Ba6MgZnO8 in R32
functional: PBEsol
average volume per atom: 18.2 Å3/atom

VSn3S5Se3 in Pm
functional: r²SCAN+rVV10
average volume per atom: 23.2 Å3/atom

ordered SnS0.5Se1.5 in Pm
functional: rVV10
average volume per atom: 26.2 Å3/atom

Nb2SiP in P4mm
functional: HSE06
average volume per atom: 15.4 Å3/atom

TiRuV2N4 in P3m1
functional: BEEF-vdW
average volume per atom: 10.9 Å3/atom

ThCr2Si2-type GdIr2Si2
functional: HSEsol
average volume per atom: 16.2 Å3/atom

RuZn2Al6 in P-62m
functional: TM
average volume per atom: 15.0 Å3/atom

stannic sulfide in Pbcn
functional: rMS-RPBEl
average volume per atom: 23.0 Å3/atom

YScAlN3 in P3m1, uniaxially strained by +0.8% along [1-100]
functional: PET-OMAD-S (machine-learned potential)
average volume per atom: 11.2 Å3/atom

TiSn3S5Se3 in R3m
functional: MACE-MPA-0 (machine-learned potential)
average volume per atom: 24.2 Å3/atom

MgLaAlPb2 in P3m1
functional: PBEsol
average volume per atom: 28.5 Å3/atom

ordered InTe0.5Se0.5 in Cm, uniaxially strained by +3% along [010]
functional: HSE06+D3
average volume per atom: 31.3 Å3/atom